Calculated properties

Formula, Symmetry, Case, Functional, Remark, Result
β-Si3N4(0001) with NH2 and NH coverages of 6.0 and 6.0 nm⁻², -, "band of the N-H stretch of hydrogen-bonded NH2 bonded to Hf and Si (the lower in wavenumber of 2 such; one mode per cell) at the reacting site after the step N-HfCl(NH2)2* + NH3 → N-Hf(NH2)3* + HCl (earlier: HfCl4 binds at N-H and loses Cl as HCl, then NH3 replaces the grafted group's Cl with NH2, releasing HCl (twice)), A_cell = 1.5 nm²", rev-vdW-DF2, the product may have lower forms, mean length of the stretching bonds 1.042 Å
non-crystalline Ga-Zn oxide of metal composition Ga:Zn = 2:1, -, "O atom (neighbours Ga at 1.83 Å (which has 4 O), Ga at 1.85 Å (5 O), Ga at 1.98 Å (4 O); 2.53 Å from the defect) at interstitial H (charge -1; as H on metal; nearest metals Ga at 1.6 Å, Ga at 2.5 Å, Zn at 2.6 Å, Ga at 2.9 Å and Ga at 3.1 Å)", r2SCAN, "not checked against measurements; a learned potential made the glass; usually not the lowest form at this charge; without the cell's charged background, about 0.2 eV higher per unit of positive charge; with the core hole its sign may differ", initial-state O 1s binding-energy shift (relative to its element's mean in the defect-free film) -0.21 eV; initial-state O 1s binding-energy shift (relative to the same atom without the defect) -0.84 eV
"m-Hf0.5Zr0.5O2 (-111) slab in vacuum (P21/c, 6 cation layers)", -, "Hf and Zr in alternate planes, with 2 H2O taken up on each face, doped with 2 La for Hf and 1 O vacancy per 44 Å² cell, dopants in the outermost cation layer at the face with the higher vacuum level before doping", LDA on r²SCAN+rVV10 geometries, not checked against measurements; includes a lasting rearrangement of the host, solution energy (taking up hexagonal La2O3 and giving off monoclinic HfO2) -0.273 eV per La
amorphous InGaZnO4 quenched at 270 K/ps, -, "O atom (neighbours Ga at 1.89 Å (which has 4 O), Ga at 1.97 Å (4 O), In at 2.16 Å (4 O); 2.27 Å from the defect) at an O vacancy (charge +2; the missing O was bonded to 2 In and 1 Ga; nearest metals Ga at 2.1 Å, In at 2.4 Å, In at 2.8 Å, Ga at 3.5 Å and In at 3.8 Å), spectrum broadened by 1 eV, photon energies calibrated using the experimental ZnO peak", r²SCAN with half a core hole, not checked against measurements; a learned potential made the glass; includes a lasting rearrangement of the glass, peak cross-section of the O K-edge absorption (1st of 3 peaks) 1.13 Mb; peak cross-section of the O K-edge absorption (2nd of 3 peaks) 0.70 Mb; peak cross-section of the O K-edge absorption (3rd of 3 peaks) 0.59 Mb
elementary step (CH3)3CNH2* → (CH3)3CNH* + H* on N(CH3)2-covered Mo(110) with 3.6 preadsorbed N(CH3)2 per nm², -, lateral cell area: 1.12 nm², harmonic transition-state theory on RPBE//rev-vdW-DF2, "the layer rearranges into a higher form than its reference, and a lower one may exist; may be too fast, as any rise to the separated fragments isn't counted", "log10 of the reaction probability per collision from the gas (300 °C, if the layer doesn't block it) -26.9"
"O vacancy near the interface between amorphous HfO2 and monolayer WSe2, HfO2 on top", -, "4-coordinated site (all Hf) in amorphous HfO2, 4.6 Å away from interface 1", HSE06+D3(BJ), one site in one model; shallow levels aren't counted; a lower structure may be missing, stable charge with the Fermi level at the VBM of monolayer WSe2 2 e; stable charge with the Fermi level at the CBM of monolayer WSe2 0.00 e
CO adsorbed on the clean Ag(111) surface, -, "adsorbed without dissociation, 0.87/nm²", r²SCAN+rVV10, -, net Bader charge on the adsorbate -0.08 e; work function change on adsorption -0.11 eV
amorphous In-Ga-Zn oxide (In:Ga:Zn = 2:1:3), -, "O atom (neighbours Zn at 1.94 Å (which has 4 O), In at 2.10 Å (6 O), In at 2.13 Å (6 O), In at 2.32 Å (6 O)), defect-free, quenched sample 1, 1 eV broadening, energy scale calibrated to ZnO's measured peak", LAK with a full core hole on r²SCAN geometries, not checked against measurements; a learned potential made the glass, peak cross-section of the O K-edge absorption (1st of 3 peaks) 0.92 Mb; peak cross-section of the O K-edge absorption (2nd of 3 peaks) 0.92 Mb; peak cross-section of the O K-edge absorption (3rd of 3 peaks) 0.32 Mb
"m-Hf0.5Zr0.5O2 (-111) slab in vacuum (P21/c, 6 cation layers)", -, "Hf and Zr in alternate planes, bare, doped with 1 Ta for Hf and 1 N for O per 44 Å² cell, dopants in the second cation layer", r²SCAN+rVV10, not checked against measurements, mean change on doping in the bond vectors of cation layer 1 (counted from the face near the dopants) 0.08 Å; mean change on doping in the bond vectors of cation layer 2 (counted from the face near the dopants) 0.10 Å; mean change on doping in the bond vectors of cation layer 3 (counted from the face near the dopants) 0.04 Å; mean change on doping in the bond vectors of cation layer 4 (counted from the face near the dopants) 0.02 Å; mean change on doping in the bond vectors of cation layer 5 (counted from the face near the dopants) 0.01 Å; mean change on doping in the bond vectors of cation layer 6 (counted from the face near the dopants) 0.00 Å
Y-doped polar orthorhombic Hf0.25Zr0.75O2 (Pca2₁) with Y on 6.25% of cation sites and charge-compensating vacancies on 1.56% of O sites, -, "zero pressure, one Zr23Hf7Y2O63 SQS", HSE06, not checked against measurements, mean optical permittivity 4.55
amorphous SiO2 surface bearing 1.4 free OH groups per square nanometer, -, "etch step (*O)2Si(OH)2 + H2O(g) → (*O)Si(OH)3 + *OH (H2O breaking the Si-O back bond, with a neighbouring group of the surface as the proton's relay; once the site has reacted with 1 H2O), reacting Si initially has O nearest neighbors at 1.61, 1.62, 1.63 and 1.63 Å and loses its bond to the one at 1.63 Å, 1.45 nm² cell", r²SCAN+rVV10, "not checked against measurements; one patch of a glass that a learned potential made; one site of one small amorphous model; the surface is metastable, as it has a lower form", "adsorption energy before reaction (negative if bound) -0.63 eV; reaction energy (from the separated reactants to the product) -0.23 eV; reaction energy (from the separated reactants to the product, at the best site found) -0.42 eV"
SiBr2Cl* → SiBrCl* + Br* on Si-terminated HfSi(210) (b < c < a), -, -, optB88-vdW//rev-vdW-DF2, the same calculation in rev-vdW-DF2 missed its lab check, activation barrier from the adsorbed reactant 0.05 eV
TiSi, Pnma, Ag on Ti's site, PBEsol on r²SCAN geometries, not checked against measurements, solution energy (against bulk Ag and bulk Ti) 3.34 eV
dissociation of adsorbed HCOOH into adsorbed CHOH and O on O-precovered Ru(10-15) (8.9 O atoms per nm²), -, lateral cell area: 1.35 nm², r²SCAN+rVV10//rev-vdW-DF2, "the same calculation in rev-vdW-DF2 missed its lab check on clean surfaces' barriers; the layer rearranges into a higher form than its reference, and a lower one may exist; the barrier may be too high, as the path starts above the reactants' lowest state; the search may have missed a lower arrangement of the layer", reverse activation barrier from the separately adsorbed products 1.01 eV
gas-phase dissociative ionization e⁻ + NbCl4(NHtBu) → NbCl3(NHtBu) + Cl⁺ + 2 e⁻, -, -, ωB97M-V//ωB97X-D3(BJ), not checked against measurements, thermochemical threshold energy at 0 K 15.81 eV
2H-aluminium nitride, -, "C–Hf defect pair (C_N–Hf_Al), charge +1, spin 1/2, about C3v symmetry, nucleus: Al with 3 N at 1.87 to 1.89 Å and 1 C at 1.97 Å, 1.97 Å from the atom with the most spin, mean of 3 alike", PBEsol on HSE06 geometries, the isotropic part lacks core polarization, isotropic ²⁷Al hyperfine coupling a -18.5 MHz; axial ²⁷Al hyperfine coupling b (A∥ = a + 2b) 1.54 MHz